PET-OMat-S (machine-learned potential) predicts that MgGeAs2 (Pna21) (remark: without LO-TO splitting) has a highest Γ-point phonon frequency of 282 1/cm.